{"compound": "NaPbTlBr6", "space_group": "P312", "method": "PBEsol", "Debye temperature from elastic constants [K]": 100.5}
{"compound": "Zr2TiNb6", "space_group": "Fmmm", "method": "HSEsol", "mean atomic volume [Å^3/atom]": 18.5}
{"compound": "InGa2B2Sb5", "space_group": "R3m", "system": "at 1.5 GPa", "method": "PBEsol", "wavenumber of the lowest-lying optical phonon at the Brillouin zone centre (negative if imaginary) [cm⁻¹]": 23.94}
{"compound": "Zn6S3Se2Te", "space_group": "P3m1", "system": "-0.75% biaxial strain in the (0001) plane", "method": "PBEsol", "wavenumber of the lowest-lying optical phonon at the Brillouin zone centre (negative if imaginary) [cm⁻¹]": 30.53}
{"compound": "fluorite-type gold dialuminide", "system": "-1.5% biaxial strain in the (111) plane, other dimensions held", "method": "HSE06", "remark": "without LO-TO splitting", "top zone-centre optical mode [cm⁻¹]": 277}
{"compound": "Cu2ZrBi2", "space_group": "P-3m1", "method": "LDA", "remark": "without LO-TO splitting", "top zone-centre optical mode [cm⁻¹]": 211}
{"compound": "Sc2MnAgC", "space_group": "P4/mmm", "system": "+1% uniaxial strain along [001]", "method": "PBEsol", "electronic DOS in a window of about ±0.4 eV centered on the Fermi energy [states/eV per atom]": 0.712, "highest zone-center phonon frequency of the computed cell [cm⁻¹]": 720.7, "largest atomic spin magnetic moment [Bohr magnetons]": 2.177, "energy relative to the unstrained structure [meV per atom]": 0.980, "uniaxial stress σ (positive in tension) [GPa]": 2.310}
{"compound": "Sc2ZrTiAg8", "space_group": "I4/mmm", "method": "r2SCAN", "density [g/cm³]": 8.280, "mean nearest-neighbor separation [angstrom]": 2.874, "lattice parameter a [angstrom]": 4.959, "c [angstrom]": 17.81, "mean bond length at the Ti site for 10-fold coordination [angstrom]": 2.901, "mean bond length at the Zr site for 10-fold coordination [angstrom]": 2.912}
{"compound": "TaNb6Au", "space_group": "Pm-3", "method": "MACE-MPA-0 (machine-learned potential)", "Voigt–Reuss–Hill shear modulus [GPa]": 58.94, "polycrystalline Young's modulus (Hill) [GPa]": 158.3, "C11 [GPa]": 266.9, "C12 [GPa]": 118.2, "C44 [GPa]": 50.43, "ν_VRH": 0.343}
{"compound": "B2PSb", "space_group": "R3m", "method": "r2SCAN", "formation energy per atom [eV/atom]": 0.09}
{"compound": "BaAu2P4", "space_group": "Fddd", "method": "GLLB-SC", "calculated min. direct gap [eV]": 1.109}
{"compound": "ordered HgSe0.75Te0.25", "space_group": "R3m", "method": "HSE06", "mean atomic volume [Å^3/atom]": 30.9}